compound & symmetry & case & functional & remark & result \\
\hline
wurtzite AlN & P63mc & Sc on Al's site next to Ti on Al's site, charge +1, atom: Ti with 4 N at 1.90 to 1.94 Å, part of the defect & PBEsol ΔSCF on r2SCAN geometries & such values missed their lab check, which had only other elements & core-level Ti 2p binding-energy shift (relative to Ti on Al's site at charge +1) -0.08 eV \\
amorphous In-Ga-Zn oxide (In:Ga:Zn = 3:2:1) & - & In atom (bonded to 6 O; 2.12 Å from the defect) at an O vacancy (charge +2; the missing O was bonded to 2 In, 1 Ga and 1 Zn; nearest metals Ga at 2.0 Å, In at 2.1 Å, Zn at 2.2 Å, In at 2.2 Å and In at 3.4 Å) & r²SCAN & not checked against measurements; a learned potential made the glass; without the cell's charged background, about 0.2 eV higher per unit of positive charge; with the core hole its sign may differ & initial-state In 1s binding-energy shift (relative to its element's mean in the defect-free film) -0.19 eV; initial-state In 1s binding-energy shift (relative to the same atom without the defect) 0.19 eV \\
intermediate of the gas-phase ligand exchange Sc(Me-amd)Cp2 + Si2H6 → ScHCp2 + CH3NC(CH3)N(CH3)SiH2SiH3 & - & singlet, with both the old and the new bonds; Me-amd: N,N'-dimethylacetamidinate & ωB97X-D3(BJ) & - & Sc-N distance (bond that the reaction breaks) 2.19 Å; Sc-N Mayer bond order (bond that the reaction breaks) 0.57; Si-H distance (bond that the reaction breaks) 1.53 Å; Si-H Mayer bond order (bond that the reaction breaks) 0.64; Sc-H distance (bond that the reaction forms) 1.98 Å; Sc-H Mayer bond order (bond that the reaction forms) 0.31 \\
monoclinic ZrO$_2$ & P2$_1$/c, no. 14 & Ta–Sr defect pair (TaZr–SrZr), charge -2, spin 1/2, about C1 symmetry, nucleus: Zr with 7 O at 2.06 to 2.27 Å, 3.42 Å from the atom with the most spin & r2SCAN on HSE06 geometries & - & net spin on the atom (in its Voronoi cell) 0.016 electrons \\
rutile GeO2 (P42/mnm) with Sb on 2.08% of the Ge sites (7.5×10²⁰ cm⁻³) & - & periodic array of neutral dopants, at the undoped r2SCAN lattice, no spin-orbit coupling & LAK on r2SCAN geometries & not checked against measurements & Fermi level above the conduction band edge (undoped host with as many electrons in rigid bands) 0.874 eV; density of states at the Fermi level (undoped host with as many electrons in rigid bands) 1.6e+21 per eV per cm³ \\
ordered Mg$_{0.75}$Cd$_{0.25}$Te & P$\bar{4}$3m, no. 215 & Hf on the Cd site (HfCd), an ordered alloy & r2SCAN+rVV10 & - & distance from the Hf atom to its nearest neighbour, Te (charge 0) 2.85 Å; displacement of the Hf atom from the lattice site (charge 0) 0.00 Å \\
amorphous gallium-zinc oxide (5:1 Ga:Zn) & - & Ga atom (bonded to 4 O; 3.31 Å from the defect) at an O vacancy with one H 2.9 Å away (charge -1; as H on metal; the missing O was bonded to 3 Ga; the metals nearest to the vacant site are Ga at 1.6 Å, Ga at 1.6 Å, Ga at 2.1 Å, Ga at 3.4 Å and Ga at 3.4 Å) & LAK on r2SCAN geometries & such values missed their lab check; a learned potential made the glass; metals trap two of the electrons & quadrupole coupling C_Q of ⁷¹Ga 11.3 MHz \\
monoclinic HfO$_2$ & - & H–Ta defect pair (H$_\text{i}$–Ta$_\text{Hf}$), charge -1, spin 1/2, about C1 symmetry, nucleus: O with 2 Hf at 2.02 to 2.12 Å and 1 Ta at 2.07 Å, 2.07 Å from the atom with the most spin & r2SCAN on HSE06 geometries & - & quadrupole coupling eQVzz/h of ¹⁷O -1.18 MHz; net spin on the atom (in its Voronoi cell) 0.039 electrons \\
bare CoSi$_2$(111) slab whose topmost trilayer is Si–Co–Si & - & surface Si atom (bonded to 4 Co and 3 Si, and to Mo of the adsorbate; 1.5 Å below the adsorbate-free surface's top heavy atom) beside reacted MoOCl4 (split into Cl2MoO (on Co and Si), Cl (on Si) and Cl (on Co and Si)), coverage 0.91 per nm² & RPBE ΔSCF on r2SCAN+rVV10 geometries & its lab check passed, but had no case like this; other products may be lower & core-level Si 2p3/2 binding energy (from the Fermi level, calibrated to one measured line) 99.58 eV; core-level Si 2p3/2 binding-energy shift (relative to the substrate's own line) 0.09 eV \\
RuCp2 adsorbed on bare Si(111), with adatoms and rest atoms (2×2) & - & coverage 0.65 per nm², intact & rev-vdW-DF2//r2SCAN+rVV10 & the same calculation in r2SCAN+rVV10 missed its lab check; partly dissociated, with a bond stretched by over 18% & adsorption energy (negative if bound) -1.95 eV \\
anatase TiO$_2$(001) hydroxylated to 4.7 terminal OH groups/nm² & - & C atom (in C2H7O3Ti; bonded to 3 H and O; one of 2 alike) of the adsorbed product of the step O-Ti(OMe)3* + H2O → O-Ti(OH)(OMe)2* + MeOH (earlier: Ti(OMe)4 monomer binds at O-H and loses OMe as MeOH), coverage 0.78 per nm² & r2SCAN on r2SCAN+rVV10 geometries & the real surface's full reconstruction is left out; the product may have lower forms & Bader charge of C (ground state) 0.50 e; Bader charge of C (with the core hole, counting its charge) -0.54 e; adsorbate's gain of Bader electrons with the core hole (which overstates the charge transfer) 0.19; range of the initial-state C 1s shifts over the like atoms (highest less lowest) 0.32 eV \\
zirconium nitride ZrN & Fm$\bar{3}$m, no. 225 & under a constant hydrostatic pressure of 4 GPa, in tension along [100], other stresses relaxed, stress and strain counted from the hydrostatic state & r²SCAN & - & strain enthalpy (at 1% tensile strain) 1.9 meV/atom; strain enthalpy (at 2.5% tensile strain) 11.2 meV/atom; strain enthalpy (at 5% tensile strain) 41.3 meV/atom; strain enthalpy (at 7.5% tensile strain) 84.9 meV/atom \\